Calculated properties

We ran r2SCAN meta-GGA on Zn₅Ni₄Ta (space group P4/mmm) and found that its ε″ (interband, 3 eV) is 10 and its ε″ (interband, 5 eV) is 8.2.

We ran r2SCAN meta-GGA on Cu₃YP₂ (space group C2/m) and found that its ε″ (interband, 0.5 eV) is 11, its ε″ (interband, 0.75 eV) is 13, its ε″ (interband, 1 eV) is 15, its ε″ (interband, 1.25 eV) is 17, its ε″ (interband, 1.5 eV) is 19 and its ε″ (interband, 2 eV) is 18.